| Crystal | System | Theory | Remark | Result |
|---|---|---|---|---|
| (2×1)-reconstructed Si(100) surface with each dimer atom capped by a single H | band of the Si-H stretch of SiH bonded to three Si (one mode per cell) at the reacting site before the step Si-H* + BCl3 → Si-BCl2* + HCl, simulation cell of 1.2 nm² | r2SCAN+rVV10 | - | average interatomic distance in the bonds that stretch 1.493 Å; interatomic force constant along the bond axis, from the Cartesian Hessian 16.1 eV/Å² |
| (101) surface of α-cristobalite SiO2 with 4.9 Q³ silanols/nm² | band of the antisymmetric C-H stretch of CH3 bonded to O (6 modes per cell) at the reacting site after the step O-H* + Hf(OMe)4 → O-Hf(OMe)3* + MeOH, simulation cell of 1.6 nm² | rev-vdW-DF2 | the product may have lower forms | average interatomic distance in the bonds that stretch 1.104 Å |
| β-Si3N4(0001) with 6.0 NH2 and 6.0 NH per nm² | band of the symmetric N-H stretch of NH2 bonded to Hf and Si (one mode per cell) at the reacting site after the step N-H* + Hf(NMe2)4 → N-Hf(NMe2)3* + HNMe2, 1.5 nm² cell | rev-vdW-DF2 | the product may have lower forms | average interatomic distance in the bonds that stretch 1.027 Å |